c-HfO2; PW91; hole effective mass m_h* harmonically averaged over directions 0.726 m_0